K2CsAsO4 (space group I-42m, #121) by DFT-LDA (remark: doubtful) -> reciprocal of the direction-averaged inverse hole effective mass 3.528 mₑ
ZnSnSe2 (space group I-42d, #122) by GGA-PBEsol -> reciprocal of the direction-averaged inverse hole effective mass 0.874 mₑ
spinel Mg2GeO4 by DFT-LDA -> reciprocal of the direction-averaged inverse hole effective mass 0.903 mₑ
ordered K0.5Li0.5Sn2Cl5 (space group I422, #97), at 1.5 GPa by revTPSS -> reciprocal of the direction-averaged inverse hole effective mass 1.111 mₑ
GaIn2Se2S (space group P3m1, #156), [1-100], [0001] shear strain component = +3.6% by r2SCAN+D3(BJ) -> reciprocal of the direction-averaged inverse hole effective mass 0.292 mₑ, strain energy per atom 1.172 meV per atom, shear stress σs 0.414 GPa
tetragonal zircon VBiO4 (space group I41/amd, #141), +2.4% (001) biaxial strain, out-of-plane dimension fixed by GGA-PBEsol -> reciprocal of the direction-averaged inverse hole effective mass 0.904 mₑ, strain energy per atom 10.35 meV per atom, average of the two in-plane principal stresses (tension taken as positive) 4.851 GPa
GeSb4S7 (space group P-3m1), +1.5% biaxial strain in the (0001) plane, other dimensions held by EV93 -> reciprocal of the direction-averaged inverse hole effective mass 0.561 mₑ
CuSrSF (space group P4/nmm, #129) by MS2 (remark: doubtful) -> reciprocal of the direction-averaged inverse hole effective mass 1.028 mₑ
ordered Cs0.5Rb0.5CaSb (space group P4mm, #99), in the unit cell of CsRbCa2Bi2 by vdW-DF3-opt1 (remark: doubtful) -> reciprocal of the direction-averaged inverse hole effective mass 2.767 mₑ
Cs2Ca2AsSb (space group P4mm) by GGA-PBEsol (remark: doubtful) -> reciprocal of the direction-averaged inverse hole effective mass 1.539 mₑ
RbInI4O12 (space group C2), +1% biaxial strain in the (001) plane, other dimensions held by r²SCAN (remark: doubtful) -> reciprocal of the direction-averaged inverse hole effective mass 2.914 mₑ
CaSiCl6 (space group Fm-3m, #225) by PBEsol+D3 (remark: doubtful) -> reciprocal of the direction-averaged inverse hole effective mass 1.749 mₑ
thortveitite-type Y2Si2O7, at 3 GPa by vdW-DF-cx (remark: doubtful) -> reciprocal of the direction-averaged inverse hole effective mass 2.207 mₑ
InAl3PSb3 (space group R3m) by v2-sregTM -> reciprocal of the direction-averaged inverse hole effective mass 0.199 mₑ
Ac2ZnO4 (space group I4/mmm, #139), biaxially strained by -1% in the (001) plane by GGA-PBEsol -> reciprocal of the direction-averaged inverse hole effective mass 0.675 mₑ, strain energy per atom 2.496 meV per atom, average of the two in-plane principal stresses (tension taken as positive) -2.622 GPa
ordered Mg0.6Hg0.2Zn0.2S (space group R3m, #160) by DFT-LDA -> reciprocal of the direction-averaged inverse hole effective mass 0.454 mₑ